Computed values

calcium-doped tetragonal HfO2 (space group P42/nmc) with Ca on 3.12% of its cation sites and compensating vacancies on 1.56% of its O sites, fully relaxed, single Hf31CaO63 SQS; HSE06 on r2SCAN+rVV10 geometries (remark: the same calculation in r2SCAN+rVV10 missed its lab check); energy relative to the polar Pca21 phase: 54.1 meV per formula unit
the reaction CH3CHCH* → CH3CCH* + H* on Rh(211); harmonic transition-state theory on rev-vdW-DF2 (remark: this method missed its lab check on barriers); log10 of the forward rate constant in s⁻¹ (200 °C): 10.4; log10 of the forward rate constant in s⁻¹ (300 °C): 10.8; log10 of the forward rate constant in s⁻¹ (400 °C): 11.1; log10 of the backward rate constant in s⁻¹ (300 °C, per site at unit coverages): 5.4
isolated He⁰–Ir⁰ atom pair, zero of energy at infinitely separated atoms, lowest electronic state obtained; scalar-relativistic r2SCAN (remark: not checked against measurements; lacks spin-orbit coupling, which matters here); interaction energy (1.2 Å apart): 5.411 eV; interaction energy (1.3 Å apart): 3.150 eV; interaction energy (1.4 Å apart): 1.947 eV; interaction energy (1.5 Å apart): 1.359 eV; interaction energy (1.6 Å apart): 1.101 eV; interaction energy (1.8 Å apart): 0.599 eV
gas-phase reaction Al(CH3CH(CH2)CH3)2(MeCp) → AlH(CH3CH(CH2)CH3)(MeCp) + CH3C(CH2)CH3; r2SCAN+rVV10//PBE0-D3(BJ) (remark: the same calculation in ωB97M-V missed its lab check on main-group barriers); activation enthalpy at 298 K (one step): 117.7 kJ/mol
gaseous InHEt2, name: diethylhydridoindium; ωB97M-V without VV10//ωB97X-D3(BJ); dipole moment: 0.66 D
[Ga(H2O)6]³⁺(aq) + C2H4NO2⁻(aq) ⇌ [Ga(C2H4NO2)(H2O)4]²⁺(aq) + 2 H2O, ligand, in any protonation state: glycinate; ωB97M-V/SMD//B3LYP-D4 with no outer waters (remark: this method missed its lab check; the method's mean absolute error on like measurements is 8.1 log units); log10 of the binding constant at 25 °C: 21.9; standard Gibbs energy of reaction at 25 °C: -124.9 kJ/mol
amorphous oxide with a metal composition of In:Ga:Zn = 10:1:1, O atom (bonded to 4 In; 2.79 Å from the defect) at interstitial H (charge -1; as H on metal; nearest metals In at 1.9 Å, In at 2.2 Å, In at 2.6 Å, In at 3.2 Å and In at 3.3 Å); r²SCAN (remark: not checked against measurements; a learned potential made the glass; usually not the lowest form at this charge; without the cell's charged background, about 0.2 eV higher per unit of positive charge; with the core hole its sign may differ); initial-state O 1s binding-energy shift (relative to its element's mean in the defect-free film): -0.23 eV; initial-state O 1s binding-energy shift (relative to the same atom without the defect): 0.04 eV
clean W(110), reaction [C2H3O2]* + Hf(MeCp)2Me(OMe) → Me* + [C2H3O2]Hf(MeCp)2(OMe)* (Hf(MeCp)2Me(OMe) = methoxo(methyl)bis(methylcyclopentadienyl)hafnium) at a full inhibitor layer of acetic acid (bound by AcOH → C2H3O2* + ½ H2; 7.4 per nm²), 1.48 nm² surface unit cell; rev-vdW-DF2//r2SCAN+rVV10 (remark: not checked against measurements; from a constrained structure, not a true saddle); transition-state energy (relative to the separated reactants): 6.72 eV
gaseous Mo(C4H7)(C5H5)(CO)2 (C4H7 has SMILES C=C([CH2-])C), from the crystal with space group P21/c, 4 formula units per primitive cell, hypothetical packing copied from the Cr analogue; rev-vdW-DF2; dipole moment: 4.90 D; mean Mo-C bond length: 2.266 Å
clean (100)-oriented MgO surface, surface Mg atom (bonded to 5 O, and to Cl of the adsorbate; 0.1 Å above the adsorbate-free surface's top heavy atom) beside intact adsorbed MoO2Cl2, areal coverage of 0.71 per square nanometer; r2SCAN ΔSCF on r2SCAN+rVV10 geometries (remark: its lab check passed, but had no case like this; a bond of the surface opens); core-level Mg 2p3/2 binding-energy shift (relative to the substrate's own line): 0.69 eV; initial-state part of the Mg 2p3/2 shift (relative to the substrate's own line): 0.57 eV; final-state (screening) part of the Mg 2p3/2 shift (relative to the substrate's own line): 0.12 eV
the gas-phase ion-pair formation e⁻ + TaCl(OMe) → TaCl⁻ + OCH3⁺ (rearranged) + e⁻; r2SCAN-D4//ωB97X-D3(BJ) (remark: not checked against measurements; a ground state's spin is unsure); thermochemical threshold energy at 0 K: 11.74 eV
clean RuO2(110) with adsorbed CF3COOH, adsorbed as the whole molecule, 0.85 per square nanometre; r2SCAN+rVV10 (remark: the slab's magnetism is unchecked; the slab's magnetism is probably much exaggerated; at best metastable, as a reacted form is lower in r2SCAN+rVV10); deformation energy of the surface: 0.11 eV; deformation energy of the adsorbate: 0.11 eV; interaction energy of the deformed adsorbate and surface: -1.66 eV; nonlocal dispersion term of the adsorption energy: -0.33 eV
NH2 adsorbed on bare AlN(10-10), coverage 1.08 per nm², intact; RPBE-D3//r2SCAN+rVV10 (remark: not checked against measurements); adsorption energy (negative if bound): -2.55 eV
aqueous Zr(OH)3-OZr(OH)3 + H3PO4 reaction (Zr–O cleavage, ZrO2 cluster model), 1 M etchant, 3 extra explicit solvent waters, competing path to the lowest found, bond from metal to incoming group forms first; ωB97M-V/C-PCM//B3LYP-D4 (remark: this method missed its lab check; rough, as a constrained structure stands in for a saddle; the metal has fewer neighbors than in many solids, so may react far more easily than its film; the metal may hold too few waters; ωB97M-V's barriers on metals are below measured ones; forms with a further bridge, which can be much lower, were left out); Gibbs energy barrier at 25 °C (largest rise from the reactants or any minimum reached first): 109.6 kJ/mol
solid C6H18Ge2S (SMILES [CH3][Ge]([CH3])([CH3])[S][Ge]([CH3])([CH3])[CH3]), molecular solid in C2/c, primitive cell of 2 formula units, assumed to pack like the corresponding silicon compound; rev-vdW-DF2 (remark: this method missed its lab check on differences between like compounds; melting and decomposition are ignored; this functional's sublimation energies depend on the pseudopotentials); log10 of the vapor pressure in Pa (-25 °C): -0.3; log10 of the vapor pressure in Pa (25 °C): 2.4; log10 of the vapor pressure in Pa (75 °C): 4.3; sublimation temperature at a vapor pressure of 1 Torr: 293 K
hydrogen-terminated silicon (110) with one Si-H bond per top-layer atom, etch step Cl2(g) → Cl (on a further H) + Cl (on the site's own Si and its neighbour Si), with the surface's Si-Si (the named bond) and Si-H parted, which frees HCl (the first reaction of Cl2 near the Si-Si chain bond of (*Si)(*SiH)SiCl2; once the site has reacted with 1 HCl), 1.25 nm² supercell; r2SCAN+rVV10; change in the cell's outward dipole (at the transition state, from the surface before the step): -0.32 e Å; Hirshfeld charge of the reacting Si atom (at the transition state): 0.20 e; change in the cell's outward dipole (with the products adsorbed, from the surface before the step): -0.31 e Å